GGA-PBE predicts that the (110) surface of WMn2Sn [Fm-3m] (6.5 Å film) (remark: doubtful) has a specific surface energy of 2.01 J/m^2.

optB88-vdW gives a (111) slab of fluorite-type TiH2 (slab thickness = 17.9 Å) (remark: doubtful: it includes the strain energy of another functional's geometry) a specific surface energy of 1.49 J/m^2.

SevenNet-0 (machine-learned potential) gives a (010) slab of ordered Hf0.75Zr0.25O2 [Immm] (slab thickness = 10.3 Å) a specific surface energy of 1.09 J/m^2.

PET-OMAD-S (machine-learned potential) gives a (010) slab of CuInTe2 [C2/m] (slab thickness = 8.3 Å) a specific surface energy of 0.44 J/m^2.

GGA-PBEsol gives a (100) slab of HgIn2 [I4/mmm] (slab thickness = 5.1 Å) a specific surface energy of 0.53 J/m^2.

PET-MAD-S 1.6 (machine-learned potential) gives a (11-20) slab of ordered In0.5Ga0.5Sb [P3m1] (slab thickness = 4.5 Å) a specific surface energy of 0.39 J/m^2.

GGA-PBEsol gives a (010) slab of NiSi [Pmmn] (slab thickness = 9.8 Å) a specific surface energy of 1.94 J/m^2.

MACE-MPA-0 (machine-learned potential) gives the (100) surface of GaAlN2 [Pmn21] (7.9 Å film) a specific surface energy of 1.82 J/m^2.

SevenNet-l3i5+D3(BJ) (machine-learned potential) predicts that a (010) slab of ordered Mg0.5Zn0.5O [Cmmm] (slab thickness = 7.8 Å) has a specific surface energy of 3.18 J/m^2.

RPBE predicts that the (100) surface of Mn2Fe2Co [C2/m] (11.5 Å film) (remark: doubtful: it includes the strain energy of another functional's geometry) has a specific surface energy of 2.54 J/m^2.

EAM (force field) gives a (110) slab of CuAu-type NiPt (slab thickness = 5.8 Å) a specific surface energy of 2.48 J/m^2.

GGA-PBEsol gives a (0001) slab of A-type Sc2O3 (slab thickness = 11.1 Å) a specific surface energy of 0.61 J/m^2.